We ran PBEsol ΔSCF on HSE06 geometries on a Si atom (bonded to 1 O at 1.65 Å, 2 Ge at 2.39 to 2.42 Å and 1 Si at 2.48 Å; 1.3 Å from the defect's centre; 0.4 Å into the Si0.5Ge0.5 from the Si0.5Ge0.5/SiO2 interface at the channel's upper face) at an O vacancy (charge 0; 0.1 Å into the amorphous SiO2 from the Si0.5Ge0.5/SiO2 interface at the channel's upper face) in a stack of HfO<sub>2</sub>/SiO<sub>2</sub> gate stack on Si<sub>0.5</sub>Ge<sub>0.5</sub>(001) biaxially strained to Si (remark: atoms' shifts narrowly missed their lab check; one small model of the interface; the alloy is an ordered stand-in; the frozen core made Si's shifts 12% too large in test molecules) and found that its E<sub>B</sub>(Si 2p, with defect) − E<sub>B</sub>(Si 2p, same atom without defect) is -0.58 eV, its initial-state term of ΔE<sub>B</sub>(Si 2p) relative to the same atom in the defect-free model is -0.17 eV and its Si 2p chemical shift due to final-state effects, relative to the same atom in the defect-free system is -0.41 eV. We ran HSE06 ΔSCF on a Si atom (bonded to 4 Si at 2.35 to 2.36 Å; 5.8 Å from the defect's centre; 7.2 Å into the Si from the interface) at interstitial H (charge -1; 7.4 Å into the Si from the interface) in a stack of Al<sub>2</sub>O<sub>3</sub> on (001) silicon (remark: atoms' shifts narrowly missed their lab check; one small model of the interface; the frozen core made Si's shifts 12% too large in test molecules) and found that its E<sub>B</sub>(Si 2p, with defect) − E<sub>B</sub>(Si 2p, same atom without defect) is -0.28 eV. We ran HSE06 ΔSCF on a Si atom (bonded to 4 Si at 2.36 to 2.51 Å; 4.2 Å from the defect's centre; 8.1 Å into the Si from the other interface) at interstitial H (charge -1; 8.1 Å into the Si from the interface) in a stack of Si3N4 on Si(001) (remark: atoms' shifts narrowly missed their lab check; one small model of the interface; the frozen core made Si's shifts 12% too large in test molecules) and found that its E<sub>B</sub>(Si 2p, with defect) − E<sub>B</sub>(Si 2p, same atom without defect) is -0.72 eV. We ran HSE06 ΔSCF on r2SCAN geometries on F on O's site next to Si on Y's site in cubic Y2O3 [Ia-3] (charge +2, on the Y site with 6 O at 2.25 to 2.33 Å, atom: Si with 4 O at 1.68 to 1.69 Å, part of the defect) (remark: such values missed their lab check; the frozen core may make Si's shifts 10 to 20% too large) and found that its ΔE<sub>B</sub>(Si 2p) relative to Si_Y (q = +1) is 0.24 eV.